cubic TiRu (Pm-3m), Rh substituting for Ru (Rh_Ru), rich limits from the elemental reference phases or the onset of spontaneous vacancy formation, neglecting secondary compound phases by r2SCAN (remark: not checked against measurements) → dissolution energy of Rh from bulk Rh (Ru-rich) -0.02 eV, dissolution energy of Rh from bulk Rh (Ti-rich) -1.71 eV
cubic platinum dialuminide (Fm-3m), La substituting for Pt (La_Pt), rich limits from the elemental reference phases or the onset of spontaneous vacancy formation, neglecting secondary compound phases by optB86b-vdW on r²SCAN geometries (remark: not checked against measurements) → dissolution energy of La from bulk La (Pt-rich) 3.67 eV, dissolution energy of La from bulk La (Al-rich) 1.02 eV
orthorhombic titanium disilicide (Cmcm), Pt substituting for Ti (Pt_Ti) by optB86b-vdW on r²SCAN geometries (remark: not checked against measurements) → heat of solution of platinum (references: bulk Pt and bulk Ti) 2.62 eV